1. tetragonal CeNBr (P4/nmm): r2SCAN+rVV10 electron band mass 21.00 m₀
2. orthorhombic BiAuO$_3$ (Pbcm): r2SCAN meta-GGA modulus of rigidity 35.8 GPa, E 94.7 GPa, Poisson ratio 0.32, density 10.2 g/cm^3, bulk modulus (K) 78.0 GPa, universal anisotropy 1.4